DFT results

- SnAg4YSb2Te8 (C2/m): r²SCAN volume 28.5 Å³ per atom
- In2Pt3 (Pnma): r²SCAN volume 18.5 Å³ per atom
- W5Nb2C4O2N2 (P63/mmc): r²SCAN volume 10.8 Å³ per atom
- V6LiO7 (R-3m): r²SCAN volume 9.6 Å³ per atom
- Co20Pa3B6 (Fm-3m): r²SCAN volume 10.7 Å³ per atom
- AlInN2 (Pna21): HSEsol volume 12.4 Å³ per atom
- Zr5InB8Bi (P3m1): r2SCAN+rVV10 volume 13.2 Å³ per atom
- SnKIBr2 (Pnma): r²SCAN volume 38.0 Å³ per atom